Simulation summary

| Crystal | Case | Method | Remark | Maximum possible log10 k∞ at 200 °C, k∞ in s⁻¹ | Maximum possible log10 k∞ at 300 °C, k∞ in s⁻¹ | Maximum possible log10 k∞ at 400 °C, k∞ in s⁻¹ |
|---|---|---|---|---|---|---|
| gas-phase reaction [Lu(NMe2)3]2 → 2 Lu(NMe2)3 | - | a collision-limit estimate on ωB97M-V//PBE0-D3(BJ) | not checked against measurements | -11.2 | -5.8 | -2.1 |
| the gas-phase reaction TaCl4(OAc) → TaCl4 + OAc | - | a collision-limit estimate on r²SCAN-D4//PBE0-D3(BJ) | not checked against measurements | -23.2 | -15.7 | -10.4 |
| the gas-phase reaction SiF3Cl → SiF3 + Cl | - | a collision-limit estimate on ωB97M-V//PBE0-D3(BJ) | not checked against measurements | -37.7 | -28.1 | -21.4 |
| gas-phase reaction CFCl3 → CCl3 + F | - | a collision-limit estimate on ωB97M(2)//PBE0-D3(BJ) | not checked against measurements | -30.5 | -22.1 | -16.2 |
| gas-phase reaction Ti(C5Me5)(OMe)3 → Ti(C5Me5)(OMe)2 + OMe | - | a collision-limit estimate on PBE0-D3(BJ) | not checked against measurements | -17.6 | -11.1 | -6.6 |
| gas-phase reaction [Ca(OMe)2]2 → 2 Ca(OMe)2 | - | a collision-limit estimate on CCSD(T)//PBE0-D3(BJ) | not checked against measurements | -9.7 | -4.9 | -1.6 |
| gas-phase reaction AlMe2Cl(SMe2) → AlMe2Cl + Me2S | - | a collision-limit estimate on PBE0-D3(BJ) | not checked against measurements | 8.3 | 10.0 | 11.2 |
| gas-phase reaction AlMe2(nBu) → AlMe2 + nBu | - | a collision-limit estimate on ωB97M(2)//PBE0-D3(BJ) | not checked against measurements | -16.9 | -10.5 | -5.9 |
| gas-phase reaction Ni(CO)3(CNMe) → Ni(CO)2(CNMe) + CO | CNMe: methyl isocyanide | a collision-limit estimate on CCSD(T)//PBE0-D3(BJ) | not checked against measurements | 4.5 | 6.9 | 8.6 |
| gas-phase reaction TiCl2(NMe2)2 → TiCl(NMe2)2 + Cl | - | a collision-limit estimate on PBE0-D3(BJ) | not checked against measurements | -30.8 | -22.5 | -16.6 |
| gas-phase reaction Hf(NMe2) → Hf + NMe2 | - | a collision-limit estimate on CCSD(T)//PBE0-D3(BJ) | not checked against measurements; spin-orbit coupling is treated only roughly | -22.4 | -15.6 | -10.8 |
| gas-phase reaction MoO2(tBu-amd)2 → MoO2(tBu-amd) + tBu-amd | tBu-amd: N,N'-di-tert-butylacetamidinato | a collision-limit estimate on ωB97M(2)//PBE0-D3(BJ) | not checked against measurements | -7.8 | -2.4 | 1.3 |
| the gas-phase reaction Cu(MeCp) → Cu + MeCp | - | a collision-limit estimate on ωB97M(2)//PBE0-D3(BJ) | not checked against measurements | -9.3 | -4.8 | -1.6 |
| gas-phase reaction SiBr(OMe)3 → Si(OMe)3 + Br | - | a collision-limit estimate on ωB97M(2)//PBE0-D3(BJ) | not checked against measurements | -30.4 | -22.1 | -16.3 |
| gas-phase reaction Si(OMe)3(SH) → Si(OMe)3 + SH | - | a collision-limit estimate on ωB97M-V//PBE0-D3(BJ) | not checked against measurements | -27.9 | -19.9 | -14.3 |
| gas-phase reaction Sc(vinyl)3 → Sc(vinyl)2 + vinyl | - | a collision-limit estimate on PBE0-D3(BJ) | not checked against measurements | -18.4 | -11.9 | -7.4 |